First-principles data

Calculations on a molybdenum-on-niobium substitution in NbRh in P4/mmm (1 of 16 replaced) with r²SCAN yield a near-Fermi-level density of states (DOS, window half-width ≈ 0.4 eV) of 0.784 states/eV per atom.
Calculations on a nanosheet of 1T-HfS2 (3-layer-thick film) with rev-vdW-DF2 yield an electron affinity of 5.38 eV.